Calculated properties

DFT (r2SCAN) gives Rb<sub>2</sub>NiF<sub>6</sub> (rubidium hexafluoronickelate(IV)) in Fm-3m, cubic a r2SCAN electronic dielectric constant of 2.24. r²SCAN+rVV10 predicts that a (001)-oriented TlCaI<sub>3</sub> surface in Cmcm, orthorhombic has a surface energy of 0.3 J m-2.